Calculated properties

compound, case, method, remark, core-level C 1s binding-energy shift (relative to C bonded to 3 H and N in gaseous Sb(NMe2)3) [eV], final-state (screening) part of the C 1s shift (relative to C bonded to 3 H and N in gaseous Sb(NMe2)3) [eV]
α-cristobalite SiO2(101) with 4.9 Q³ silanols/nm², "C atom (in C6H19N3Sb; bonded to 3 H and N; C-N 1.45 Å; one of 4 alike) of reacted Sb(NMe2)3 (turned into C6H19N3Sb (with H from the slab, on O)), coverage 0.61 per nm²", r2SCAN ΔSCF on r2SCAN+rVV10 geometries, "not checked against measurements; other products may be lower; less sure, as electrons probably drifted into a level that the hole pulls down", 0.28, -0.51